Calculated properties

We ran HSE06 on orthorhombic Li4CaPbTa4O14 [Cmmm] (remark: doubtful: it includes the strain energy of another functional's geometry) and found that its mixing enthalpy with respect to I4/mmm Li2PbTa2O7 and I4/mmm Li2CaTa2O7 is 2.174 meV atom⁻¹.